crystal & symmetry & system & functional & bulk elastic modulus [GPa] & experiment \\
\hline
B1 aluminium nitride & - & - & PET-OMAD-S (machine-learned potential) & 253 & bulk modulus 221 GPa (rock-salt, high-pressure phase, zero-pressure value, energy-dispersive XRD) \\
SrMgGe & No. 216 & - & PBEsol & 39 & - \\
SnCuPF & No. 123 & - & PBE & 66 & - \\
palladium & - & - & SCAN & 194 & bulk modulus 180.8 GPa (fcc) \\
Al$_{2}$NP & No. 156 & - & MACE-MPA-0 (machine-learned potential) & 118 & - \\
ZrMoSiGe & No. 123 & - & PET-OMAD-S (machine-learned potential) & 153 & - \\
B1 titanium(IV) carbide & - & on the lattice of TiN & PBE & 317 & unstrained TiC (NaCl structure, Fm-3m): bulk modulus 242 GPa (from elastic constants) \\
SrAu$_{2}$S$_{4}$ & No. 88 & - & SevenNet-0 (machine-learned potential) & 50 & - \\